Computed values

1. Mo(PhEt)2 adsorbed on Mo(111), PhEt: ethylbenzene: rev-vdW-DF2 (remark: some starts fell apart, so it may be short-lived) minimum Mo-Mo bond length between adsorbate and surface 2.68 Å, smallest bond length between C of the adsorbate and Mo of the surface 2.42 Å, smallest bond length between H of the adsorbate and Mo of the surface 1.94 Å, length of the longest C-C bond within the adsorbed species 1.52 Å, largest Mo-C bond length inside the adsorbate 2.32 Å, length of the C–H bond in the adsorbed state 1.21 Å
2. 3C-SiC, N interstitial, 3C polytype, charge 0, spin 1/2, about C2v symmetry, nucleus: Si with 4 C at 1.88 to 1.89 Å, 3.1 Å from the atom with the most spin, mean of 2 alike: DD-PBE0 on HSE06 geometries Voronoi spin population of the atom 0.001 electrons
3. CH2CNHCH adsorbed on Rh(111): rev-vdW-DF2 smallest bond length between C of the adsorbate and Rh of the surface 1.91 Å, length of the C–H bond in the adsorbed state 1.10 Å, largest C-N bond length inside the adsorbate 1.42 Å, length of the N–H bond in the adsorbed state 1.03 Å, adsorbate C–C bond length 1.47 Å
4. the aqueous cleavage of the Ge-O bond of Ge(OH)3-OH by HF with H3O⁺, 3 further explicit waters, etchant at 1 mol/L, its parts already together, associative path: r²SCAN-D4/SMD//B3LYP-D4 (remark: this method missed its lab check) ΔG of the product complex vs. separated reactants (25 °C) 9.8 kJ/mol
5. Ta(NtBu)(NEt2)3 adsorbed on fluorinated monoclinic ZrO2(-111), with 18.0 F per nm², 0.56 intact molecules per nm²: r²SCAN+rVV10 (remark: the surface is metastable, as it has a lower form; a bond of the surface opens) Bader charge on the adsorbate (net, positive for electron loss) 0.41 e, vacuum level shift upon adsorption -1.73 eV
6. bare NiSi(010), in the setting Pnma, whose b is the shortest axis, C atom (bonded to O and Mo; one of 4 alike) of intact adsorbed Mo(CO)6, coverage 0.89 per nm²: RPBE ΔSCF on r²SCAN+rVV10 geometries (remark: its lab check passed, but had no case like this; the thin slab distorts; the surface is metastable, as it has a lower form; at best metastable, as a reacted form is lower; a bond of the surface opens) carbon 1s electron binding energy below the Fermi level after calibration against a single experimental peak 285.96 eV
7. CC(O)CHC(CF₃)O* on Ru(0001): RPBE//rev-vdW-DF2 (remark: the same calculation in rev-vdW-DF2 missed its lab check) formation energy with CH₄(g), H₂O(g), HF(g) and H₂(g) as reference species 10.03 eV
8. the gas-phase dissociative electron attachment e⁻ + CF3CF2CH3 → CH3CFCF3⁻ + F, parent molecule: 1,1,1,2,2-pentafluoropropane: CCSD(T)//ωB97X-D3(BJ) (remark: not checked against measurements) thermochemical threshold at 0 K 3.80 eV
9. aqueous-phase scission of the silicon–oxygen bond in Si(OSiH₃)₂(OH)-OH (a molecular model for SiO₂) by H₃PO₄, 3 additional explicit water molecules, 1 M etchant, associative mechanism: ωB97M-V/SMD//B3LYP-D4 (remark: this method missed its lab check) E_elec(PC) rel. to isolated reactants -51.3 kJ/mol
10. initially unpassivated iridium (111) surface with iodine adsorbed to an areal density of 1.3 atoms/nm², surface area of 0.76 nm² per cell: rev-vdW-DF2//r²SCAN+rVV10 (remark: r2SCAN+rVV10 missed its lab check on level shifts) φ 5.00 eV, work function change relative to the unmodified surface -0.77 eV
11. W-terminated WC-type WC(0001) / bcc W(110) junction, bottom-up, matched 14:15 in-plane cells, ≤ 1.4% lattice strain, aligned close-packed directions: DFT (r2SCAN) (remark: an idealized interface) interlayer spacing (between the lower WC and the upper W) 2.34 Å, d_min(C–W) across the lower WC/upper W interface 3.75 Å, shortest W-W distance (between the lower WC and the upper W) 2.69 Å
12. Cu_n cluster (n = 6) on a clean wurtzite ZnO(101̄0) slab, putative global minimum, unreacted with the surface: HSE06+D3(BJ)//r²SCAN+rVV10 (remark: the same calculation in r2SCAN+rVV10 missed its lab check) energy gain per atom on clustering of isolated adatoms (positive if clustering is favorable) 0.88 eV, E_b/n relative to isolated gas-phase atoms (positive = bound) 2.55 eV, energy required to break up into separate 4- and 2-atom clusters on the surface 0.98 eV
13. WN in Pm-3m, interstitial Zn: optB86b-vdW on r²SCAN geometries (remark: not checked against measurements) solution energy of Zn relative to bulk Zn 1.64 eV
14. amorphous Ga-Zn oxide (Ga:Zn = 2:1), O atom (bonded to 2 Ga and 1 Zn; to 2 Ga and 2 Zn without the defect; 2.90 Å from the defect) at interstitial H (charge +1; as a hydroxyl; nearest metals Ga at 2.2 Å, Ga at 2.3 Å, Ga at 2.6 Å, Ga at 2.8 Å and Ga at 3.4 Å): DFT (r2SCAN) (remark: such values missed their lab check; a learned potential made the glass) ¹⁷O NMR quadrupolar coupling parameter C_Q 5.54 MHz, η_Q 0.45
15. adsorbed NH₂ on the hydroxylated (1̄11) surface of monoclinic HfO₂, with 2.3 terminal and 2.3 bridging OH groups per nm², 0.76 intact molecules per nm²: r²SCAN+rVV10 substrate deformation energy E_def,sub 0.19 eV, deformation energy of the adsorbate 0.03 eV, interaction energy between the distorted adsorbate and distorted surface -1.53 eV, dispersion component of the adsorption energy from the nonlocal correlation functional -0.16 eV, ΔE_ZPE on adsorption 0.14 eV, highest harmonic ν̃ of the adsorbate 3497 cm⁻¹
16. a 3-layer stack of WSi2N4 in AbBcBbA BcCaCcB CaAbAaC stacking, sites lettered from the bottom, anions in capitals: r²SCAN+rVV10 (remark: not checked against measurements) difference in mean electrostatic potential at the atomic sites (layer 2 minus layer 1, counted from the bottom) 135.6 mV, interlayer electron transfer from layer 1 up to layer 2 -2.70 ×10¹² cm⁻², difference in mean electrostatic potential at the atomic sites (layer 3 minus layer 2, counted from the bottom) 128.9 mV, interlayer electron transfer from layer 2 up to layer 3 -2.70 ×10¹² cm⁻²